DFT results

When an H-occupied O vacancy in amorphous In-Zn oxide with In:Zn = 2:1 (mean over sites) is calculated with DD-PBE0 (remark: a learned potential made the glass; not checked against measurements; in r2SCAN it would probably ionise first at some sites), the ΔE‡ of the lowest-barrier hop from H on metal to hydroxyl, defect charge +1 is 1.21 eV and the smallest activation energy for an elementary H jump between metal cations, charge state +1 is 1.23 eV.
We ran r2SCAN+rVV10 on the reaction NH3(g) → NH2* + H* (dissociative adsorption; NH2 goes to the Ga atom and H to the N atom) at two bonded surface atoms (bare Ga and bare N) on unpassivated clean Al₀.₂₅Ga₀.₇₅N(101̄0) surface (1.29 nm² cell) (remark: one random arrangement of the alloy) and found that its ZPE correction to the transition state energy, referenced to the separated reactants is -0.03 eV and its ZPE(product) − ZPE(separated reactants) is 0.08 eV.
When Mg-doped polar orthorhombic ZrO₂ (Pca2₁) with Mg on 3.12% of cation sites and charge-compensating vacancies on 1.56% of O sites ((001) film at 0% biaxial strain, one quasi-random Zr31MgO63 cell, single domain, axis 1 the long one and 3 along the polarization as counted from fluorite) is calculated with DFT-LDA (remark: not checked against measurements), the e33 is -1.61 C/m2, the e31 is -0.97 C/m2, the e32 is -1.65 C/m2, the e15 is -0.16 C/m2 and the e24 is 0.77 C/m2.
When the aqueous cleavage of the Si-O bond of Si(OSi(OH)3)2F-OSi(OH)3 (a cluster model of SiO2) by water (3 further explicit waters, in pure water, associative path) is calculated with PBE0-D3(BJ)/SMD//B3LYP-D4 (remark: this method missed its lab check), the Gibbs free energy of activation ΔG‡ at 25 °C for the greatest climb from the reactants or any previously reached minimum is 70.8 kJ mol⁻¹ and the log10 of the per-bond transition state theory rate in s⁻¹ at 25 °C in pure H2O is 0.4.
When the etch step (*Si)2(*SiH)SiF + HF(g) + H2O(g) → (*Si)2SiF2 + *SiH2 + H2O(g) (HF breaking the Si-Si dimer bond, with H2O as the proton's relay) on silicon (100)-(2×1) with a single hydrogen on each dimer atom (1.18 nm² cell) is calculated with HSE06-D3(BJ)//r2SCAN+rVV10 (remark: not checked against measurements), the co-adsorption energy of both molecules before reaction (negative if bound) is -0.73 eV, the energy of reaction between the separated reactants and the separated products is -1.38 eV, the reaction energy before product desorption, relative to the separated reactants is -1.58 eV and the energy change on desorption of the gaseous product is 0.20 eV.
We ran HSE06 ΔSCF on r2SCAN geometries on an In atom (with a share of the trapped electrons; neighbours O at 2.10, 2.12, 2.32 and 2.40 Å; nearest metal In at 2.77 Å; 2.47 Å from the defect) at interstitial H (charge -1; as a hydroxyl; nearest metals In at 2.5 Å, In at 2.7 Å, Ga at 2.8 Å, In at 2.8 Å and In at 2.9 Å) in amorphous In-Ga-Zn oxide (In:Ga:Zn = 2:2:1) (remark: not checked against measurements; a learned potential made the glass; metals trap two of the electrons, and in HSE06 such forms are almost never as stable as charge +1; without the cell's charged background, about 0.2 eV higher per unit of positive charge) and found that its In 3d binding energy relative to the average for indium in the defect-free film is -0.37 eV.
When a free-standing (101) film of 3 cation layers cut from rutile (P42/mnm) TiO2 (bare) is calculated with one-shot HSE06 on r2SCAN+rVV10 orbitals and geometries (remark: this method missed its lab check; the k-mesh can miss a band edge), the bulk-referenced ionization potential (average of the two surfaces) is 7.56 eV.
When an O atom (bonded to C; one of 4 alike) of intact adsorbed Mo(CO)6 on Ir(111)-(2×2) with 0.25 ML of O in fcc sites (coverage 0.98 per nm²) is calculated with r2SCAN ΔSCF on r2SCAN+rVV10 geometries (remark: not checked against measurements; partly dissociated, with a bond stretched by over 18%; at best metastable, as a reacted form is lower; a bond of the surface opens), the shift in oxygen 1s binding energy, referred to the vacuum level by adding the adsorbate-free surface's work function, from that of oxygen bonded to carbon in molybdenum hexacarbonyl vapor is -1.51 eV, the initial-state part of the O 1s shift (relative to O bonded to C in gaseous hexacarbonylmolybdenum, after adding the adsorbate-free surface's work function) is 0.60 eV and the final-state (screening) part of the O 1s shift (relative to O bonded to C in gaseous hexacarbonylmolybdenum, after adding the adsorbate-free surface's work function) is -2.11 eV.
When a V_Si center in HfSiO₄ (space group I4₁/amd) (charge -3, spin 1/2, about Cs symmetry, nucleus: O with 2 Hf at 2.05 to 2.13 Å and 1 O at 2.22 Å, with the most spin) is calculated with r2SCAN on HSE06 geometries (remark: this charge is never the stable one; in a test radical the isotropic part was over 25% off the all-electron value), the Fermi contact hyperfine coupling a_iso of ¹⁷O is -119 MHz and the anisotropic part b of the ¹⁷O hyperfine interaction (A∥ = a_iso + 2b) is -127 MHz.
We ran scalar-relativistic CCSD(T) on the Ni–W pair (neutral atoms, isolated) (lowest electronic state found, relative to the separate atoms) (remark: not checked against measurements; lacks spin-orbit coupling, which matters here) and found that its interatomic potential at 1.3 Å is 27.35 eV, its interatomic potential at 1.4 Å is 15.56 eV, its interatomic potential at 1.5 Å is 8.516 eV and its interatomic potential at 1.8 Å is 0.429 eV.
When gaseous Ru(acac)2⁺ (cation of: bis(acetylacetonato)ruthenium) is calculated with ωB97M-V//ωB97X-D3(BJ), the 2S+1 (ground state) is 4.
We ran transition-state theory on optB88-vdW//r2SCAN+rVV10 on the reaction HfCp2Cl2 → Hf(C5H5)2Cl* + Cl* (HfCp2Cl2 = dichlorobis(cyclopentadienyl)hafnium) at a full inhibitor layer of butanethiol (bound by BuSH → C4H9S* + ½ H2; 6.1 per nm²), less one molecule per cell, on bare Cu(111) (1.48 nm² cell, gas at 10 Pa) (remark: not checked against measurements; a product has no bond to the surface, and might desorb; a surface atom is drawn up, over an unknown barrier; an unconfirmed saddle; its electronic state is in doubt; the inhibitors move aside, over an unknown barrier; with estimated vibrations) and found that its common logarithm of the rate coefficient for the reverse process (per second) at 250 °C is 5.2.
We ran transition-state theory on rev-vdW-DF2//r2SCAN+rVV10 on the reaction La-O-H* + HfCl4 → La-O-HfCl3* + HCl (next cycle's ligand exchange; following O-H* + LaCp3 → O-La(C5H5)2* + CpH and then O-La(C5H5)2* + H2O → O-La(C5H5)(OH)* + CpH and then O-La(C5H5)(OH)* + H2O → O-La(OH)2* + CpH; the grafted La is bonded to two O and two OH of the surface) on α-cristobalite SiO2(101) with 4.9 single silanols per nm² (1.63 nm² cell) (remark: r2SCAN+rVV10 missed its lab check on barriers; a higher saddle may lie on the way; a lower path may exist; other bonds change too; the products lie above the transition state; the reference surface relaxed to a lower form) and found that its log₁₀ of the first-order rate constant for reaction from the adsorbed state, in s⁻¹, at 100 °C is -8.9, its log₁₀ of the first-order rate constant for reaction from the adsorbed state, in s⁻¹, at 200 °C is -4.2, its log₁₀ of the first-order rate constant for reaction from the adsorbed state, in s⁻¹, at 300 °C is -1.1 and its log₁₀ of the first-order rate constant for reaction from the adsorbed state, in s⁻¹, at 400 °C is 1.1.
When the gas-phase reaction [VBr4]2 → 2 VBr4 is calculated with PBE0-D3(BJ) (remark: not checked against measurements; a ground state's spin is unsure; the dimer is a loose pair), the ΔH_298K of dissociation is 17.0 kJ mol⁻¹ and the reaction entropy change at 298 K, 1 bar is 168 J/(mol K).
When the gas-phase proton-transfer reaction MoO₂Cl₂ + HCOOH → MoO₂(HCOO)Cl + HCl is calculated with PBE0-D3(BJ)//ωB97X-D3(BJ) (remark: the same calculation in ωB97M-V missed its lab check on transition metals' reaction enthalpies), the ΔH_rxn at 298 K is 29.0 kJ mol⁻¹.
We ran r2SCAN meta-GGA on La-doped polar orthorhombic Hf₀.₅Zr₀.₅O₂ (Pca2₁) with La on 6.25% of cation sites and charge-compensating vacancies on 1.56% of O sites ((111) film at +3% biaxial strain, one quasi-random Hf15Zr15La2O63 cell, single domain, axis 1 the long one and 3 along the polarization as counted from fluorite) (remark: not checked against measurements; the polar phase is strongly distorted) and found that its effective piezoelectric coefficient d33,f of a clamped film along the film normal is 2.00 pm/V.
When As on Ge's site next to P on Ge's site in diamond-cubic Ge (space group Fd-3m) (in its lowest form at each charge) is calculated with HSE06 hybrid DFT (remark: the pair may not be bound), the (+2/+1) charge transition level above the VBM at -1.5% hydrostatic volume change is 0.207 eV, the (+2/+1) charge transition level above the VBM at +1.5% hydrostatic volume change is 0.190 eV, the (+2/+1) transition level above the valence band maximum under -2% biaxial (001) in-plane strain, for the lowest-energy orientation is 0.097 eV, the defect level E(+2/+1) − Ev in the most stable orientation, uniaxially stressed along [110] to -1% strain is 0.101 eV and the defect level E(+2/+1) − Ev in the most stable orientation, uniaxially stressed along [110] to +1% strain is 0.115 eV.
We ran ωB97M-V/SMD//B3LYP-D4 on the aqueous cleavage of the Si-O bond of SiF2-O in the ring SiF2O(SiH2O)3 (a cluster model of SiO2) by HF with H3O⁺ (3 further explicit waters, etchant at 1 mol/L, its parts already together, associative path) (remark: this method missed its lab check) and found that its Gibbs free energy of activation ΔG‡ at 25 °C for the greatest climb from the reactants or any previously reached minimum is 53.0 kJ mol⁻¹ and its log10 k (Eyring, per bond, k in s⁻¹, 25 °C, 1 M preassociated etchant) is 3.5.
When wurtzite GaN with Sc on 50% of the cation sites, with the dopants filling whole columns along c (stress-free, Ga24Sc24N48 cell, single domain) is calculated with HSE06 hybrid DFT (remark: not checked against measurements), the e33 is 2.19 C/m2, the e31 is -0.55 C/m2, the e15 is -0.19 C/m2 and the e31,eff of a substrate-clamped thin film is -2.05 C/m2.
We ran HSE06 ΔSCF on r2SCAN geometries on an O atom (neighbours In at 2.11 Å (which has 6 O), In at 2.12 Å (4 O), Zn at 2.13 Å (4 O), In at 2.28 Å (3 O); 3.35 Å from the defect) at an O vacancy (charge 0; the missing O was bonded to 3 In; nearest metals In at 1.3 Å, In at 1.9 Å, In at 2.5 Å, In at 3.6 Å and In at 3.6 Å) in amorphous In-Ga-Zn oxide (In:Ga:Zn = 10:1:1) (remark: not checked against measurements; a learned potential made the glass; includes a lasting rearrangement of the glass) and found that its O 1s binding energy relative to the average for oxygen in the defect-free film is 0.50 eV.
When the gas-phase dissociative ionization e⁻ + Hf(OMe)4(CO) → Hf(OMe)3(CO)⁺ + OCH3 + 2 e⁻ is calculated with PBE0-D3(BJ)//ωB97X-D3(BJ) (remark: not checked against measurements), the thermochemical threshold at 0 K is 9.82 eV.
When an isolated pair of neutral B and Al atoms (lowest electronic state found, relative to the separate atoms) is calculated with scalar-relativistic MP2 (remark: not checked against measurements), the interatomic potential at 1.3 Å is 7.307 eV, the interatomic potential at 1.4 Å is 3.994 eV, the interatomic potential at 1.5 Å is 1.713 eV, the interatomic potential at 1.6 Å is 0.212 eV and the interatomic potential at 1.8 Å is -1.260 eV.
We ran HSE06-D3(BJ)//r2SCAN+rVV10 on the reaction [C6H6N]* + MoCl5 → Cl* + [C6H6N]MoCl4 at a full inhibitor layer of aniline (bound by aniline + OH* → C6H6N* + H2O; 2.7 per nm²) on amorphous MoO₃ with 4.1 OH/nm² (model of the native oxide on Mo) (1.46 nm² cell) (remark: not checked against measurements; a structure isn't fully relaxed; one patch of a glass that a learned potential made) and found that its E(separated products) − E(separated reactants) is 0.17 eV.
We ran optB88-vdW//rev-vdW-DF2 on the reaction RuCl(CO)* → RuCl* + CO* on Al-terminated RuAl(100) precovered with 5.6 I per nm² (1.07 nm² cell) (remark: the same calculation in rev-vdW-DF2 missed its lab check on clean surfaces' barriers; the barrier may be too high, as the path starts above the reactants' lowest state; the saddle has no imaginary mode on a rigid slab; the surface itself rearranges) and found that its Ea from the adsorbed reactant is 1.83 eV and its transition-state energy relative to that on the clean surface, both referenced to the gas phase is 0.97 eV.
We ran LAK on r2SCAN geometries on the 12 Ga atoms in amorphous In-Ga-Zn oxide (In:Ga:Zn = 3:1:2) (defect-free, quenched sample 2) (remark: such values missed their lab check; a learned potential made the glass) and found that its site-averaged absolute value of C_Q for ⁷¹Ga (all Ga sites) is 17.6 MHz, its average absolute nuclear quadrupole coupling constant (C_Q) of ⁷¹Ga for the 6 sites with 4-fold oxygen coordination is 18.6 MHz and its average absolute nuclear quadrupole coupling constant (C_Q) of ⁷¹Ga for the 5 sites with 5-fold oxygen coordination is 16.1 MHz.
We ran HSE06 hybrid DFT on In on S's site in free-standing monolayer 2H-WS2 (remark: such values missed their lab check) and found that its (+/0) donor level above the valence band is 0.85 eV, its (+/0) donor level below the conduction band is 1.51 eV, its (+1/0) charge transition level relative to the vacuum level is -5.26 eV, its (0/-) acceptor level above the valence band is 1.93 eV, its (0/-) acceptor level below the conduction band is 0.43 eV and its (0/-1) charge transition level relative to the vacuum level is -4.18 eV.
When an In atom (bonded to 5 O at 2.10 to 2.24 Å) in amorphous In-Ga oxide (In:Ga = 1:1) (defect-free, quenched sample 4) is calculated with HSE06 on r2SCAN geometries (remark: such values missed their lab check, which had only other elements; a learned potential made the glass), the C_Q(¹¹⁵In) is 252 MHz.
When an O atom (bonded to 2 In and 2 Zn; 3.01 Å from the defect) at interstitial H (charge -1; as a hydroxyl; nearest metals In at 2.5 Å, Zn at 2.7 Å, In at 2.8 Å, In at 2.8 Å and In at 3.1 Å) in amorphous In-Ga-Zn oxide (In:Ga:Zn = 2:1:3) is calculated with LAK on r2SCAN geometries (remark: such values missed their lab check; a learned potential made the glass; it may ionize in a larger cell; metals trap two of the electrons, and in HSE06 such forms are almost never as stable as charge +1; includes a lasting rearrangement of the glass), the C_Q(¹⁷O) is 3.42 MHz.
When an isolated pair of neutral P and Mo atoms (lowest electronic state found, the interaction energy over the bare nuclei's repulsion) is calculated with scalar-relativistic r2SCAN (remark: not checked against measurements), the screening function at an interatomic distance of 1.8 Å is -0.000254 and the screening function at an interatomic distance of 2 Å is -0.000639.
We ran PBEsol on r2SCAN+rVV10 geometries on the 4-formula-unit SrTiO₃ perovskite supercell with 1 Zr substituted for Ti ((110) film clamped to the lattice of SrRuO3, space group P1, pseudocubic axes a ≤ b) (remark: not checked against measurements; for one orientation of the dopants) and found that its site-averaged aa component of the Ti Born effective charge tensor is 6.57 e, its average Born dynamical charge of Ti along b is 6.60 e, its mean titanium Born dynamical charge along c is 6.71 e, its site-averaged aa component of the O Born effective charge tensor is -3.03 e, its average Born dynamical charge of O along b is -3.03 e and its mean oxygen Born dynamical charge along c is -3.08 e.
When S solute at the Σ5(210)[001] STGB in bcc Mo (one solute atom per 0.89 nm²) is calculated with RPBE (remark: only its sign in r2SCAN was checked against measurements), the ΔW_sep per solute atom (Rice-Wang), as-cleaved solute site, negative for embrittlement is -1.67 eV.
We ran DFT (PBEsol) on a single Ru adatom on bare wurtzite ZnO(10-10) (unreacted with the surface) (remark: the same calculation in r2SCAN+rVV10 missed its lab check; rests on an intact structure that is metastable against reacting with the surface) and found that its E_bind vs. free atom (> 0 if bound) is 2.51 eV.